compound & symmetry & system & method & ionization potential [eV] \\
\hline
CuSnBiTe3 & P21/m & (010) surface, 8.5 Å film & r2SCAN & 4.98 \\